Task: estimate the r2SCAN+rVV10 result for the etch step (*Ge)(*GeH)2GeH + HBr(g) → (*GeH)2GeHBr + *GeH (HBr breaking the Ge-Ge back bond) on (110)-oriented germanium in which every top surface atom carries one H atom (1.36 nm² surface cell).
Answer: Ge–Br distance of the newly created bond at the product geometry 2.35 angstrom and Ge–H distance of the newly created bond at the product geometry 1.54 angstrom